Crystal  Space group  Theory  Remark  Energy relative to the composition-weighted average of BaCu₂O₂ and BaAg₂O₂ in their I41/amd forms [meV/atom]
Ba₂Cu₃AgO₄  No. 12  HSE06 hybrid DFT  doubtful: it includes the strain energy of another functional's geometry  -2.866